First-principles data

According to DFT-PBEsol, orthorhombic Li2Co2Rh2Ga5 (Cmcm) has an enthalpy of formation of -0.44 eV per atom.
At the DFT (r2SCAN) level, orthorhombic BaCu2O3 (Fdd2) shows an enthalpy of formation of -1.39 eV per atom.
According to DFT (r2SCAN), BaCaS2 (P63/mmc) has an enthalpy of formation of -2.21 eV per atom.
At the r²SCAN+rVV10 level, Ti2Ni3As4 (Pm) shows an enthalpy of formation of -0.64 eV per atom.
According to r²SCAN+rVV10, triclinic RhAu3Sb2 (P1) has an enthalpy of formation of -0.20 eV per atom.
At the r²SCAN+rVV10 level, monoclinic Cr2Sn2S5 (Pc) shows an enthalpy of formation of -0.79 eV per atom.
According to DFT (r2SCAN), trigonal MgVBe2 (P3m1) has an enthalpy of formation of 0.01 eV per atom.
According to r²SCAN+U, trigonal Ni2MoO6 (P-31m) has an enthalpy of formation of -1.27 eV per atom.
At the DFT (r2SCAN) level, monoclinic Sr2Ge2Si (C2/m) shows an enthalpy of formation of -0.60 eV per atom.
According to r²SCAN+U, orthorhombic TiTcO4 (P2_12_12) has an enthalpy of formation of -2.51 eV per atom.
According to r²SCAN+rVV10, orthorhombic MnP (Pnma) has an enthalpy of formation of -0.60 eV per atom. Experiment gives MnP (Pnma) a formation enthalpy of -113 kJ/mol (B31, 298 K).
According to DFT (r2SCAN), monoclinic CaCl2F8 (C2/m) has an enthalpy of formation of -1.57 eV per atom.
At the DFT (r2SCAN) level, orthorhombic SrMn2Ge (Cmcm) shows an enthalpy of formation of -0.25 eV per atom.
According to r²SCAN+U, NiPtGeO5 (P-1) has an enthalpy of formation of -1.27 eV per atom.
At the DFT (r2SCAN) level, triclinic Ca5Au2O8 (P-1) (without spin polarization) shows an enthalpy of formation of -2.19 eV per atom.
According to DFT-PBEsol, orthorhombic Pt3S2 (Pnnm) has an enthalpy of formation of -0.37 eV per atom.
At the DFT (r2SCAN) level, rhombohedral Be4AlO4N (R-3m) shows an enthalpy of formation of -2.63 eV per atom.
At the DFT (r2SCAN) level, marcasite-type RuN2 shows an enthalpy of formation of 0.26 eV per atom.
At the DFT (r2SCAN) level, trigonal Al21C2N (P321) (without spin polarization) shows an enthalpy of formation of -0.10 eV per atom.
According to DFT (r2SCAN), trigonal Li2Fe3Al3Zr2Ti2O18 (P321) has an enthalpy of formation of -2.83 eV per atom.
According to DFT (r2SCAN), orthorhombic RhVO4 (Pnc2) has an enthalpy of formation of -1.84 eV per atom.
According to HSE06+D3, monoclinic Tl8In6Se11 (Cm) has an enthalpy of formation of -0.51 eV per atom.
According to r²SCAN+rVV10, tetragonal CaB3Te (I4/mmm) has an enthalpy of formation of -0.65 eV per atom.
At the DFT (r2SCAN) level, tetragonal TaRhZn (P4/nmm) shows an enthalpy of formation of -0.40 eV per atom.
According to DFT (r2SCAN), GeSi2O2 (P2221) (no spin) has an enthalpy of formation of -1.76 eV per atom.
At the DFT (r2SCAN) level, orthorhombic YZrIrO6 (Pbca) shows an enthalpy of formation of -2.61 eV per atom.
According to DFT-PBEsol, rhombohedral ZrW2B6 (R-3m) has an enthalpy of formation of -0.60 eV per atom.
According to r²SCAN+rVV10, monoclinic Y2GeTe4 (P2/c) has an enthalpy of formation of -1.15 eV per atom.
At the DFT (r2SCAN) level, Ca3MoO5 (P1) shows an enthalpy of formation of -2.80 eV per atom.
According to r²SCAN+rVV10, ScPtGe2As5 (P1) has an enthalpy of formation of -0.53 eV per atom.
At the DFT (r2SCAN) level, rhombohedral KBrO3 (R3m) shows an enthalpy of formation of -0.67 eV per atom. Measurements on it find a formation enthalpy of -0.7466 eV/atom (298 K).
At the DFT (r2SCAN) level, tetragonal PtIr2O6 (P4_2/mnm) shows an enthalpy of formation of -0.82 eV per atom.